r2SCAN meta-GGA predicts that RuSn2 in I4/mcm has a ρ of 9.57 g cm⁻³, an energy relative to competing phases of 68 meV atom⁻¹, a cohesive energy of the solid of 4.37 eV atom⁻¹ and a DOS at the Fermi level of 0.57 per eV per atom.
HSE06 hybrid DFT gives BeCaN2Sr in P4/mmm a calculated band-gap energy of 1.74 eV.
r2SCAN meta-GGA predicts that niobium oxytrifluoride in Cm has an ion-clamped dielectric constant of 3.06.
r²SCAN, of the electrons alone, at long wavelengths predicts that CdGaSSb in R3m has a Δn of 0.240 and a RI of 3.030.
r2SCAN meta-GGA predicts that Sr19V12O49 in P3 has a calculated band-gap energy of 2.26 eV.
Boltzmann equation in PET-MAD, on a structure that the potential relaxed and DFT didn't gives K2Cu2ThS4 in C2/m (temperature: 300) an isotropic average of the lattice thermal conductivity κ_l at 300 K from MLP-based BTE calculations of 1.53 W/mK, a BTE-calculated κ_latt in the direction of easiest heat flow at 300 K (ML interatomic potential) of 2.24 W/mK, a lowest directional lattice thermal conductivity at 300 K from the Boltzmann transport equation with a machine-learning interatomic potential of 0.89 W/mK, a κ_L,max/κ_L,min at 300 K (MLIP, BTE) of 2.51, an average lattice thermal conductivity without isotope scattering at 300 K from the Boltzmann transport equation with a machine-learned interatomic potential of 1.53 W/mK and a MLIP-BTE average phonon linewidth normalized by frequency at 300 K of 6.0 %.
r2SCAN meta-GGA gives AuGaZr in F-43m (remark: without LO-TO splitting) a highest optical phonon frequency at Γ of 195 cm^-1.
HSE06 hybrid DFT gives Ti2O3S in C2/m a calculated direct band gap of 1.57 eV.